ωB97X-D3(BJ) predicts that the gas-phase reaction Hf(CH3)2Cp2 + cyclo[NHSiH2NHSiH2] → Hf(cyclo[NSiH2NHSiH2])(CH3)2Cp + CpH (second reactant: a molecular model of a silazane ring of two Si; surface modeled: silicon nitride) has a Hf–N internuclear separation for the new bond in the first-listed product of 2.03 Å, a MBO(Hf–N) for the new bond in the first product of 0.99, a Hirshfeld atomic charge of hafnium in product 1 of 0.67 e, a H–C internuclear separation for the new bond in the second-listed product of 1.11 Å and a Mayer bond order of the new H-C bond in the second product of 0.92.

RPBE ΔSCF on r²SCAN+rVV10 geometries gives a surface Ru atom (bonded to 9 Ru, and to 2 C of the adsorbate; 0.2 Å above the adsorbate-free surface's top heavy atom) beside reacted tricarbonyl(1,3-cyclohexadiene)ruthenium (split into C8H8O2Ru (on Ru) and CO (on Ru)) on clean Ru(0001) surface (coverage 0.99 per nm²) (remark: its lab check passed, but had no case like this; other products may be lower) an EB(Ru 3d5/2) (EF = 0, calibrated to one experimental line) of 279.77 eV and a ΔBE(Ru 3d5/2) vs. the substrate peak of -0.22 eV.